Calculated properties

Task: estimate the WC result for an ultrathin sheet of Bi1 Sb5 Te9 (+0.5% uniaxial strain along the shortest lattice vector).
Answer: ionization energy 4.98 eV

Task: estimate the r2SCAN meta-GGA result for an ultrathin sheet of S2 W1.
Answer: ionization energy 5.92 eV